Computed values

Task: estimate the the RPA on the rivals' mixture (on r2SCAN's orbitals) result for TaNiB (Pnma, #62).
Answer: energy above the mixture of competing phases (RPA) -33 meV per atom

Q: What does the RPA on the rivals' mixture (on r2SCAN's orbitals) give for TiWP$_{4}$ (Cm, #8)?
A: The energy above the mixture of competing phases (RPA) is -5 meV per atom.

Task: estimate the the RPA on the rivals' mixture (on r2SCAN's orbitals) result for BeAl$_{2}$TiO$_{6}$ (Pnma, #62).
Answer: energy above the mixture of competing phases (RPA) 0.0 meV per atom

Q: What does the RPA on the rivals' mixture (on r2SCAN's orbitals) give for Ag$_{3}$Hg (Pm$\bar{3}$m, #221)?
A: The energy above the mixture of competing phases (RPA) is -17 meV per atom.

Task: estimate the the RPA on the rivals' mixture (on r2SCAN's orbitals) result for Sc$_{2}$Si$_{4}$O$_{11}$ (P$\bar{1}$, #2).
Answer: energy above the mixture of competing phases (RPA) 32 meV per atom

Task: estimate the the RPA on the rivals' mixture (on r2SCAN's orbitals) result for NiBe$_{3}$ (Fm$\bar{3}$m, #225).
Answer: energy above the mixture of competing phases (RPA) 54 meV per atom

Q: What does the RPA on the rivals' mixture (on r2SCAN's orbitals) give for tetrafluorophosphorane (Cmcm, #63)?
A: The energy above the mixture of competing phases (RPA) is 27 meV per atom.

Q: What does the RPA on the rivals' mixture (on r2SCAN's orbitals) give for Zn$_{3}$InNS$_{3}$ (R3m, #160)?
A: The energy above the mixture of competing phases (RPA) is 45 meV per atom.

Q: What does the RPA on the rivals' mixture (on r2SCAN's orbitals) give for Al$_{3}$Ti$_{4}$Ta$_{2}$NbO$_{20}$ (Cm, #8)?
A: The energy above the mixture of competing phases (RPA) is 23 meV per atom.